First-principles data

* O6Ru2Zn (P4_2/mnm, #136), Ir at the Ru position, 1 in 8: r2SCAN (remark: doubtful: the average over energy may be far from the value at the Fermi level itself, and can even change the other way) density of states N(E) averaged over approximately EF ± 0.4 eV 0.558 states/eV per atom